Computed values

## clean (111) surface of iridium, surface Ir atom (bonded to 9 Ir, and to N of the adsorbate; 0.1 Å above the adsorbate-free surface's top heavy atom; one of 2 alike) beside the adsorbed product of the step NH3 → NH2* + H* (NH3 dissociates at a bond to H), coverage 0.98 per nm²
r²SCAN+rVV10 results
remark: the product may have lower forms
shortest Ir–Ir bond length: 2.67 Å
maximum Ir–Ir bond length: 2.78 Å
substrate–adsorbate bond distance d(Ir–N): 2.09 Å